Computed values

lone iron atom on a free-standing one-layer 1T-SnS2 membrane with two S vacancies, one in each face and as near each other as possible | RPBE on r2SCAN+rVV10 geometries (remark: the same calculation in r2SCAN+rVV10 missed its lab check; a lower state that displaces an atom of the sheet isn't counted) | binding energy (at its deepest site, against the free atom, positive if bound) 3.59 eV | energy relative to an adatom on the pristine sheet (at its deepest site) -0.44 eV
the gas-phase ligand exchange SiH3N(CH3)2 + AlH3 → SiH4 + AlH2(N(CH3)2) | transition-state theory with Eckart tunneling on PW6B95-D3(BJ)//ωB97X-D3(BJ) (remark: not checked against measurements; overstated, as the saddle lies below the reactants) | log10 of the rate constant in cm³ molecule⁻¹ s⁻¹ (100 °C, high-pressure limit) -9.3 | log10 of the rate constant in cm³ molecule⁻¹ s⁻¹ (200 °C, high-pressure limit) -9.6 | log10 of the rate constant in cm³ molecule⁻¹ s⁻¹ (300 °C, high-pressure limit) -10.2 | log10 of the rate constant in cm³ molecule⁻¹ s⁻¹ (400 °C, high-pressure limit) -10.7
amorphous 1:2:1 indium-gallium-zinc oxide, Zn atom (bonded to 4 O; to 5 O without the defect; 2.57 Å from the defect) at an O vacancy (charge 0; the missing O was bonded to 1 In, 2 Ga and 1 Zn; nearest metals Ga at 1.6 Å, In at 1.7 Å, Ga at 2.5 Å, Zn at 2.6 Å and In at 3.8 Å) | HSE06 on r2SCAN geometries (remark: such values missed their lab check; a learned potential made the glass; the sign means little, as η is near 1) | quadrupole coupling C_Q of ⁶⁷Zn -13.6 MHz
amorphous oxide of In and Ga in the atomic ratio 3:1, O atom (bonded to 3 In and 1 Ga at 1.86 to 2.53 Å), defect-free, quenched sample 4 | r2SCAN meta-GGA (remark: such values missed their lab check; a learned potential made the glass) | quadrupole coupling C_Q of ¹⁷O 1.81 MHz | field-gradient asymmetry η 0.76
transition state of the gas-phase oxidative addition Ir(C2H4)Cp + H2O → IrH(C2H4)Cp(OH), singlet path | ωB97X-D3(BJ) | O-H distance (breaking bond) 1.37 Å | O-H Mayer bond order (breaking bond) 0.36 | Ir-O distance (forming bond) 2.13 Å | Ir-O Mayer bond order (forming bond) 0.50 | Ir-H distance (forming bond) 1.63 Å | Ir-H Mayer bond order (forming bond) 0.59
Ir(111) with one fcc-bound O atom per four top-layer Ir atoms (2×2 periodicity), B atom (in B2H4; bonded to 4 H and B) of reacted B2H6 (split into B2H4 (on Ir and O) and 2 × H (on Ir)), coverage 0.98 per nm² | RPBE ΔSCF on r2SCAN+rVV10 geometries (remark: not checked against measurements; other products may be lower) | core-level B 1s binding-energy shift (relative to B bonded to 4 H and B in gaseous B2H6, after adding the adsorbate-free surface's work function) -3.16 eV
hydroxylated monoclinic ZrO2(-111), with 4.5 bridging OH per nm², carrying the product of O-H* + MoO2Cl2 → O-MoO2Cl* + HCl, reaction MoO2Cl* + H2 → (MoO2Cl·H2)* (with its H-H bond parted), 1.33 nm² cell, gas at 10 Pa | transition-state theory on rev-vdW-DF2//r2SCAN+rVV10 (remark: not checked against measurements; the precursor's own reaction is doubtful; with estimated vibrations) | log10 of the rate constant of the reaction from the adsorbed state in s⁻¹ (250 °C) -6.4
amorphous In-Ga-Zn oxide (In:Ga:Zn = 1:3:2), Ga atom (neighbours O at 1.78, 1.81 and 1.83 Å; nearest metal In at 2.95 Å; 3.72 Å from the defect) at an O vacancy holding one H (charge 0; as H on metal; the missing O was bonded to 1 In, 1 Ga and 1 Zn; nearest metals Zn at 1.9 Å, In at 2.2 Å, Ga at 2.9 Å, Zn at 3.3 Å and Zn at 3.7 Å) | r2SCAN meta-GGA (remark: a learned potential made the glass; this form is never the stable one in HSE06) | net s spin on the atom (in its PAW sphere) 0.029 electrons | net p spin on the atom (in its PAW sphere) 0.065 electrons | net d spin on the atom (in its PAW sphere) 0.017 electrons
germanium, interstitial Li atom (Li_i) | HSE06 hybrid DFT (remark: a lower state may be missing; this method missed its lab check) | highest stable charge 1 e | lowest stable charge 0.00 e
amorphous oxide of In and Zn in the atomic ratio 1:1, Zn atom (bonded to 4 O at 1.91 to 2.03 Å) (the 2nd highest in coupling of 3 such), defect-free, quenched sample 1 | r2SCAN with semicore states (remark: such values missed their lab check; a learned potential made the glass) | quadrupole coupling C_Q of ⁶⁷Zn 11.3 MHz
an isolated pair of neutral Rh and W atoms, lowest electronic state found | scalar-relativistic r2SCAN | highest occupied orbital energy (0.4 Å apart) -3.86 eV | highest occupied orbital energy (0.45 Å apart) -4.07 eV | highest occupied orbital energy (0.5 Å apart) -3.81 eV | highest occupied orbital energy (0.6 Å apart) -2.98 eV | highest occupied orbital energy (0.7 Å apart) -4.44 eV | highest occupied orbital energy (0.8 Å apart) -4.09 eV
wurtzite cadmium sulfide in P63mc, interstitial Mo atom (Mo_i) | r2SCAN+rVV10 (remark: this charge state isn't settled) | Bader charge of the Mo atom (defect charge +2) 1.14 e
trigonal Ni2Al3 in P-3m1, substitutional Ru impurity at the Al site (RuAl), the 1a Al site | r2SCAN meta-GGA (remark: not checked against measurements; it's magnetic in only some functionals) | formation energy relative to that of Ru's most stable site (extreme Ni-rich limit, where a native defect costs no energy) 3.21 eV | formation energy relative to that of Ru's most stable site (extreme Al-rich limit, where a native defect costs no energy) 3.99 eV | formation energy relative to that of Ru's most stable site (chemical potentials midway between their two extremes) 3.54 eV
clean Co(0001) surface, Cl atom (in Cl2MoO; bonded to Mo) of reacted MoOCl4 (split into Cl2MoO (on Co) and 2 × Cl (on Co)), coverage 1.19 per nm² | r2SCAN+rVV10 (remark: other products may be lower) | bond length Cl-Mo 2.27 Å | height above the adsorbate-free surface's top heavy atom 3.6 Å
the gas-phase reaction CH3CH2SH + cyclo[OSiH2OSiH2] → CH3CH2SSiH2OSiH2OH, second reactant: a molecular model of a siloxane ring of two Si; surface modeled: silica | ωB97X-D3(BJ) | reaction entropy at 298 K and 1 bar -143.5 J/(mol K) | zero-point contribution to the reaction enthalpy 9.8 kJ/mol
gaseous MoF3Cl3, name: trichlorotrifluoromolybdenum | binary-encounter-Bethe (BEB) theory on Hartree-Fock orbitals with an ωB97M-V threshold (remark: not checked against measurements; Hartree-Fock's electronic state may differ from DFT's) | total electron-impact ionization cross section at 12 eV 0.0253 Å² | total electron-impact ionization cross section at 15 eV 0.686 Å² | total electron-impact ionization cross section at 20 eV 3.18 Å² | total electron-impact ionization cross section at 30 eV 7.84 Å² | total electron-impact ionization cross section at 50 eV 12.4 Å² | total electron-impact ionization cross section at 70 eV 13.8 Å²